LiRbSe [P-6m2]
functional: AM05
atomic volume: 28.4 Å3/atom